Calculated properties

formula & space group & case & functional & remark & result \\
\hline
non-crystalline In–Ga–Zn oxide with [In]:[Ga]:[Zn] = 1:4:1 & - & Ga atom (bonded to 4 O and 1 H; to 4 O without the defect; 1.79 Å from the defect) at interstitial H (charge -1; as H on metal; nearest metals Zn at 1.6 Å, Ga at 1.8 Å, Ga at 2.7 Å, Ga at 3.4 Å and Ga at 3.4 Å) & HSE06 on r2SCAN geometries & such values missed their lab check; a learned potential made the glass; usually not the lowest form at this charge & quadrupole coupling C_Q of ⁷¹Ga 9.9 MHz \\
gas-phase DI process e⁻ + MoF(OH) → 2e⁻ + MoF⁺ + OH & - & - & r2SCAN-D4//ωB97X-D3(BJ) & not checked against measurements & thermochemical threshold energy at 0 K 12.37 eV \\
Mo_4 cluster on 1L-MoS₂ & - & unreacted with the surface & rev-vdW-DF2 & the same calculation in r2SCAN+rVV10 missed its lab check; rests on an intact structure that is metastable against reacting with the surface; the flat form isn't level & energy of the heaped or upright form less the flat-lying form -0.74 eV \\
gas-phase dissociative electron attachment e⁻ + TiCl3(NEtMe) → TiCl2(NEtMe)⁻ + Cl & - & - & B2GP-PLYP-D3(BJ)//ωB97X-D3(BJ) & not checked against measurements & thermochemical threshold energy at 0 K 3.25 eV \\
a-SiO₂ (4.1 OH/nm²) & - & reaction O-[C3H9Si]* + Hf(MeCp)2Me2 → O-Hf(MeCp)2Me* + [C3H9Si]Me (Hf(MeCp)2Me2 = dimethylbis(methylcyclopentadienyl)hafnium) at a full inhibitor layer of (dimethylamino)trimethylsilane (bound by SiMe3(NMe2) + H* → SiC3H9* + C2H7N; 2.8 per nm²), 1.45 nm² cell & r2SCAN+rVV10 & one patch of a glass that a learned potential made; the slab has a lower form & Bader charge of the reacting O atom at the transition state -1.62 e; Bader charge of the reacting Si atom at the transition state 2.94 e; Bader charge of the reacting Hf atom at the transition state 2.18 e; Bader charge of the reacting C atom at the transition state -0.69 e \\
single Li atom on free-standing monolayer 1H-WS₂ with a V_WS3 vacancy complex (one W and three neighbouring S, cut from the upper face) & - & where it lands from above & r2SCAN+rVV10 & this method missed its lab check & height above the sheet's mid-plane 1.83 Å \\
dissociative electron ionisation of an isolated SbOBr₂ molecule into SbBr₂⁺, atomic oxygen and 2 outgoing electrons & - & - & PBE0-D3(BJ)//ωB97X-D3(BJ) & not checked against measurements & thermochemical threshold energy at 0 K 10.99 eV \\
gaseous GeH2 & - & name: germylene & ωB97X-D3(BJ) & - & Hirshfeld charge on the Ge atom 0.20 e; Hirshfeld charge on each H atom -0.10 e \\
Sr and Hf co-doped wurtzite GaN (12.5% and 12.5% of cation sites, respectively) & - & stress-free, one quasi-random Ga36Sr6Hf6N48 cell & r2SCAN+rVV10 & - & mean Bader charge of Ga 1.63 e; mean Bader charge of Hf 2.32 e; mean Bader charge of Sr 1.44 e; mean Bader charge of N -1.69 e \\
BuPO3H2 adsorbed on bare Cu(111) & - & coverage 0.67 per nm², intact & rev-vdW-DF2 & the same calculation in r2SCAN+rVV10 missed its lab check & adsorption energy (negative if bound) -1.05 eV \\
decomposition of SiClF* into SiCl* and F* over Si/Ti-terminated TiSi₂(131) in the C54 phase (lattice constants ordered a < b < c) & - & - & RPBE//rev-vdW-DF2 & - & activation barrier from the adsorbed reactant 0.16 eV \\
C adatom on Rh(211) precovered with 19.7 O atoms per nm² & - & 1.07 nm² cell & r2SCAN+rVV10//rev-vdW-DF2 & the same calculation in rev-vdW-DF2 missed its lab check on clean surfaces; the surface itself rearranges; the layer rearranges into a higher form than its reference, and a lower one may exist; an adsorbed state may be short-lived; may include a further rebuilding of the surface; the slab's lower magnetic state isn't used & formation energy (against CH4(g) and H2(g)) 2.61 eV; change in adsorption energy from the clean surface (positive if weaker) 1.68 eV \\
+2 charge state of the peroxide created when holes self-trap in amorphous InGaZnO₄ with its density lowered to 4.75 g/cm³ & - & on atoms within a few Å of an O site at the top of the valence band, originally bonded to Zn at 2.00 Å, Zn at 2.07 Å, Zn at 2.18 Å, In at 2.20 Å & DD-PBE0 & a learned potential made the glass; not checked against measurements, and a related check on crystals missed; one site in one model & transition level below conduction band (+2/0) 2.70 eV; transition level above valence band (+2/0) 1.44 eV \\
gaseous Ni(NMe2) & - & name: (dimethylamido)nickel & PBE0-D3(BJ)//ωB97X-D3(BJ) & not checked against measurements & vertical electron affinity 0.77 eV \\
platinum (Pt) & Fm-3m & Y substitutional & RPBE & the same calculation in PBEsol missed its lab check & relaxation volume 8.1 Å³; slope of the formation energy with tensile biaxial strain in the (111) plane -87 meV/%; slope of the formation energy with tensile strain under uniaxial stress along [100] -20 meV/% \\
gas-phase reaction MoCl4(NCMe)2 → MoCl4(NCMe) + MeCN & - & NCMe: acetonitrile & a collision-limit estimate on PBE0-D3(BJ) & not checked against measurements & log10 of an upper bound on the high-pressure rate constant in s⁻¹ (200 °C) 11.7; log10 of an upper bound on the high-pressure rate constant in s⁻¹ (300 °C) 12.8 \\
bare W(110) & - & reaction WOCl4 → WOCl3* + Cl* at a full inhibitor layer of butanethiol (bound by BuSH → C4H9* + S* + ½ H2; 2.7 per nm²), 1.48 nm² cell & r2SCAN+rVV10 & an unconfirmed saddle; the inhibitors move aside, over an unknown barrier & reacting W-Cl distance at the transition state (shorter of two) 2.94 Å; reacting W-Cl distance at the transition state (longer of two) 3.33 Å; reacting W-W distance at the transition state 4.12 Å \\
gas-phase ligand-exchange reaction Zn(CH₃)₂ + SiH₂Cl₂ → Zn(CH₃)Cl + SiH₂ClCH₃ & - & - & ωB97M-V//ωB97X-D3(BJ) & not checked against measurements & reaction enthalpy at 298 K -69.8 kJ/mol; Gibbs energy of reaction at 100 °C and 1 bar -69.1 kJ/mol; Gibbs energy of reaction at 200 °C and 1 bar -69.2 kJ/mol; Gibbs energy of reaction at 300 °C and 1 bar -69.3 kJ/mol; Gibbs energy of reaction at 400 °C and 1 bar -69.4 kJ/mol \\
gas-phase dissociative ionization e⁻ + SiMe2(NH2)2 → SiMe(NH2)2⁺ + CH3 + 2 e⁻ & - & - & CCSD(T)//ωB97X-D3(BJ) & not checked against measurements & thermochemical threshold energy at 0 K 9.39 eV \\
gaseous MoCl3(OEt)⁺ & - & doublet, cation of: trichloro(ethoxo)molybdenum & ωB97X-D3(BJ) & - & largest Cl-Mo-O angle 117 degrees \\
CH₂CHCHN(CH₂)CH₂* on Si-terminated NiSi₂(111) & - & - & rev-vdW-DF2 & - & net Bader charge on the adsorbate -1.44 e; work function change on adsorption (one adsorbate per 1.15 nm²) -0.45 eV; highest harmonic wavenumber of the adsorbate 3089 cm-1 \\
the gas-phase dissociative electron attachment e⁻ + SiH2ClI → SiH2I⁻ + Cl & - & - & PBE0-D3(BJ)//ωB97X-D3(BJ) & not checked against measurements & thermochemical threshold energy at 0 K 2.41 eV \\
one Pb atom on freestanding single-layer graphene hosting a DV(555-777) defect & - & - & rev-vdW-DF2 on r2SCAN+rVV10 geometries & the same calculation in r2SCAN+rVV10 missed its lab check & binding energy (at its deepest site, against the free atom, positive if bound) 2.22 eV; energy relative to the free atom (at the transition state for passing through) 6.38 eV; energy relative to an adatom on the pristine sheet (at its deepest site) -1.76 eV; energy relative to an adatom on the pristine sheet (at the transition state for passing through) 6.85 eV \\
silicon-I & - & In substitutional paired with F at an interstitial site, charge 0, atom: In with 1 F at 2.16 Å and 3 Si at 2.48 to 2.50 Å, part of the defect & HSE06 ΔSCF on r2SCAN geometries & such values missed their lab check, which had only other elements; one k-point can split like atoms by about 0.3 eV & core-level In 3d binding-energy shift (relative to In on Si's site at charge -1) 0.95 eV \\
gaseous WH4⁺ & - & doublet, cation of: tungsten tetrahydride & ωB97X-D3(BJ) & - & zero-point energy 0.738 eV; lowest harmonic wavenumber 461 cm-1; highest harmonic wavenumber 2163 cm-1 \\
CH₃CHC(O)CCHC* on Mo(110) & - & - & rev-vdW-DF2 & - & shortest bond from adsorbate C to surface Mo 2.07 Å; shortest bond from adsorbate O to surface Mo 2.14 Å; longest C-C bond length within the adsorbate 1.51 Å; C-O bond length within the adsorbate 1.38 Å \\
tetragonal P42/nmc ZrO₂ with Ba substituting 6.25% of the cation sites and charge-compensating vacancies on 3.12% of the O sites & - & clamped to the polar phase's (001) plane at -2% biaxial strain, in its own lowest orientation, one quasi-random Zr30Ba2O62 cell & r2SCAN+rVV10 & the tetragonal cell is distorted, and is tetragonal only on average & mean Born effective charge of Ba 2.79 e; mean Born effective charge of Zr 5.40 e; mean Born effective charge of O -2.70 e \\
substitutional Cu on the W site in amorphous W₂N & - & mean over sites & r²SCAN & not checked against measurements; a learned potential made the glass; sites were chosen for an easy hop of the host's atom & binding energy to a neighbouring W vacancy (positive if they attract) -0.15 eV \\
amorphous In-Ga oxide (In:Ga = 1:1) & - & O atom (bonded to 1 In and 2 Ga; 3.80 Å from the defect) at interstitial H (charge -1; as H on metal; nearest metals Ga at 1.6 Å, Ga at 2.5 Å, Ga at 2.5 Å, In at 2.9 Å and Ga at 3.2 Å) & LAK on r2SCAN geometries & such values missed their lab check; a learned potential made the glass; usually not the lowest form at this charge & quadrupole coupling C_Q of ¹⁷O 4.90 MHz \\
ZrAl & Cmcm & Al self-interstitial & RPBE & the same calculation in r2SCAN missed its lab check on diffusion in compounds & migration barrier (along a) 0.43 eV; activation energy of diffusion, formation plus migration (along a, stoichiometric crystal at 300 °C) 2.94 eV; migration barrier (along b) 1.51 eV; activation energy of diffusion, formation plus migration (along b, stoichiometric crystal at 300 °C) 4.03 eV; migration barrier (along c) 1.24 eV; activation energy of diffusion, formation plus migration (along c, stoichiometric crystal at 300 °C) 3.76 eV \\
HfO₂ (polar orthorhombic Pca2₁) doped with Be on 6.25% of the cation sublattice and charge-balanced by vacancies on 3.12% of O sites & - & stress-free, one quasi-random Hf30Be2O62 cell, uniform polarization reversal through the tetragonal structure & LDA & the same calculation in r2SCAN+rVV10 missed its lab check; the tetragonal structure is distorted; real films switch at far lower fields & intrinsic coercive field from the path's steepest slope (forward) 37.3 MV/cm; intrinsic coercive field from the path's steepest slope (backward) 13.5 MV/cm \\
CoSi & P213 & free-standing 0.88 nm thick (100) film, 16 atomic layers, both faces Co/Si-terminated and cut 0.87 Å above the next Co/Si layer, 300 K, current along the more conductive in-plane <100> axis & PBEsol + non-self-consistent spin-orbit coupling on rescaled r2SCAN geometries & not checked against measurements; functionals differ widely on its moments & ballistic conductance per width 4.65 G₀/nm; ballistic conductance per cross-sectional area 0.411 ×10¹⁵ S/m²; ratio to the bulk's ballistic conductance per area 5.53; ratio to the bulk's conductivity (at the same constant relaxation time) 4.64 \\